Simulation summary

1. YPS (space group Pnma, #62): AMSET without the carriers' screening of phonons (r2SCAN's bands fitted to HSE06's, with spin-orbit coupling) share of polar phonons in the pure crystal's scattering of holes at 900 K 87 %, ratio of the best axis's peak power factor with holes at 900 K by AMSET to the worst axis's at that doping 5.8, peak power factor with holes at 900 K by AMSET along the best axis 17.1 μW/(cm K²), conductivity with 10¹⁹ holes per cm³ at 900 K by AMSET 6 S/cm, mobility with 10¹⁹ holes per cm³ at 900 K by AMSET 3 cm²/(V s)
2. Y2Bi2O7 (space group P2_1, #4): AMSET without the carriers' screening of phonons (r2SCAN's bands fitted to HSE06's, with spin-orbit coupling) share of polar phonons in the pure crystal's scattering of holes at 900 K 78 %, ratio of the best axis's peak power factor with holes at 900 K by AMSET to the worst axis's at that doping 1.8, peak power factor with holes at 900 K by AMSET along the best axis 0.3 μW/(cm K²), conductivity with 10¹⁹ holes per cm³ at 900 K by AMSET 0.00 S/cm, mobility with 10¹⁹ holes per cm³ at 900 K by AMSET 0.0 cm²/(V s)